Simulation summary

r2SCAN+rVV10 with HSE06 band edges gives a native Sb interstitial in ordered In0.5Al0.5Sb (R3m) a number of unpaired spins in charge state +1 of 0.00, a number of unpaired spins in charge state 0 of 1 and a number of unpaired spins in charge state -1 of 0.00.
r2SCAN with HSE06 band edges gives V on Nb's site in Sr2AlNbO6 (Fm-3m) a number of unpaired spins in charge state +2 of 0.00, a number of unpaired spins in charge state +1 of 1, a number of unpaired spins in charge state 0 of 0.00, a number of unpaired spins in charge state -1 of 1 and a number of unpaired spins in charge state -2 of 2.
r2SCAN with HSE06 band edges predicts that a missing H atom in LaHPo (P-6m2) has a number of unpaired spins in charge state +1 of 0.00 and a number of unpaired spins in charge state 0 of 1.
r2SCAN with HSE06 band edges predicts that an As substitutional on Se in Cu3PSe4 (copper selenophosphate) (I-42m) has a number of unpaired spins in charge state 0 of 1 and a number of unpaired spins in charge state -1 of 0.00.
r2SCAN+rVV10 with HSE06 band edges gives an Al substitutional on Mg in ordered Mg0.75Cd0.25Te (P-4m2) (2f site at (0.5, 0.5, 0.25)) a number of unpaired spins in charge state +1 of 0.00, a number of unpaired spins in charge state 0 of 1 and a number of unpaired spins in charge state -1 of 0.00.
r2SCAN with HSE06 band edges predicts that a Co substitutional on Al in titanite-type CaAlSiO4F (remark: further charges may be stable) has a number of unpaired spins in charge state +1 of 1, a number of unpaired spins in charge state 0 of 0.00, a number of unpaired spins in charge state -1 of 3 and a number of unpaired spins in charge state -2 of 2.
r2SCAN+rVV10 with HSE06 band edges gives a missing Mo atom in MoSeS (molybdenum sulfoselenide) (P-6m2) (Wyckoff 1d, x = 1/3, y = 2/3, z = 0.5) a number of unpaired spins in charge state +1 of 1.
r2SCAN with HSE06 band edges predicts that a Mn substitutional on Pb in Pb5O4(SO4) (tetrabasic lead sulphate) (P2_1/c) (Wyckoff 4e, x = 0.38, y = 0.06, z = 0.62) (remark: further charges may be stable) has a number of unpaired spins in charge state +2 of 3, a number of unpaired spins in charge state +1 of 4 and a number of unpaired spins in charge state 0 of 5.